* Pt8LaBaB2 (space group P6/mmm), B_{Pt}^0 defect (6-fold site), 36-site supercell, all Δμ = 0 relative to the elemental phases: MS-B86bl (remark: doubtful: it includes the strain energy of another functional's geometry) ΔEf 1.66 eV
* Al4Ga2N3As3 (space group P3m1), Hg_{Al} defect (next to 4 As), 1/12 substitution: r2SCAN meta-GGA density of states N(E) averaged over approximately EF ± 0.4 eV 0.111 states/eV per atom
* Ti2HfTe6 (space group P-31m), freestanding sheet, 1-layer: r²SCAN+SOC (remark: doubtful) work function 4.86 eV
* AgAu2RhMg4 (space group R-3m), Cd_{Mg} defect (next to 3 Ag, 4 Au, 6 Mg and 1 Rh), 1/16 substitution: HSE06 hybrid DFT density of states N(E) averaged over approximately EF ± 0.4 eV 0.273 states/eV per atom
* Al2CuAsSe2 (space group I-4m2), (100) facet, t_film = 9.9 Å: HSE12 E_vac − E_CBM 4.69 eV
* TiCo4Ge6 (space group I-42m): MACE-MPA-0 (machine-learned potential) bulk modulus B 153 GPa
* Hf2RhZn (space group P4/mmm), (110) surface, 11.6 Å film: HSE06 hybrid DFT density of states N(E) averaged over approximately EF ± 0.2 eV 0.613 states/eV per atom
* SnCa3Se4, (110)-oriented film, roughly 12 Å in thickness, a {100} face of the cubic parent, outermost calcium substituted with magnesium: r2SCAN meta-GGA computed smallest valence-to-conduction band gap at the same k-point 1.810 eV
* TlF (space group Pbcm): rev-vdW-DF2 computed bandgap energy 2.94 eV
* Ag3Cu4 (space group I4mm), Zn substituting for Cu (site 2 of 4), 5% Zn: mBEEF density of states N(E) averaged over approximately EF ± 0.4 eV 0.274 states/eV per atom
* Zn2Ca2Sr (space group C2/m), Na_{Sr} defect, 1/5 substitution: r2SCAN meta-GGA substitutional energy 0.34 eV
* Al3La3Si (space group Imm2), (010) facet, t_film = 11.0 Å: HSE12+SOC (remark: doubtful: it includes the strain energy of another functional's geometry) surface energy per unit area 1.20 J/m2
* SnIn2CaO6 (space group R3), Ca_{i}^0 defect, 30-site supercell, all Δμ = 0 relative to the elemental phases: TPSS (remark: doubtful: it includes the strain energy of another functional's geometry) ΔEf 0.49 eV
* Sr2AuBiO6 (space group C2/m), neutral Bi interstitial, 50-atom cell: TASK net magnetic moment of the simulation cell (spin only) 1 μ_B, highest spin moment of any atom 0.166 μ_B
* Sc3Ru2Au (space group P4/mmm), (101) surface, 12.3 Å film: HSE06 hybrid DFT (remark: doubtful: it includes the strain energy of another functional's geometry) surface energy per unit area 2.11 J/m2
* In3MoZr4 (space group P4/mmm), Mo_{i}^0 defect, 32-site supercell, all Δμ = 0 relative to the elemental phases: DFT (PBEsol) ΔEf 2.96 eV
* Ta3Mo5 (space group I4/mmm): r2SCAN meta-GGA V/N 16.4 Å^3/atom
* ZrSOI2 (space group P-1): rev-vdW-DF2 V/N 28.0 Å^3/atom
* BiAu3Sr2 (space group Fmmm), Au_{i}^0 defect, 36-site supercell, all Δμ = 0 relative to the elemental phases: optB88-vdW (remark: doubtful: it includes the strain energy of another functional's geometry) ΔEf 0.83 eV
* SrMgAu (space group Pnma): PET-OMat-S (machine-learned potential) lowest zone-center optical phonon frequency (negative if imaginary) 47.56 cm⁻¹
* Co8Ti (space group I4/mmm), (101) facet, t_film = 9.5 Å: r2SCAN meta-GGA (remark: doubtful) density of states N(E) averaged over approximately EF ± 0.2 eV 0.717 states/eV per atom, spin polarization around the Fermi energy -62.06 %, highest spin moment of any atom 2.030 μ_B
* Ga6Te4SeS (space group Cm): N12 (remark: doubtful: it includes the strain energy of another functional's geometry) formation energy from the elements -0.40 eV/atom
* Ga2ZnMn (space group P4/mmm), Cu_{Zn} defect, 1/8 substitution: r²SCAN+rVV10 substitutional energy -0.21 eV
* PtRh (space group P4/nmm), (001) facet, t_film = 7.7 Å: r²SCAN+SOC (remark: doubtful: it includes the strain energy of another functional's geometry) surface energy per unit area 1.83 J/m2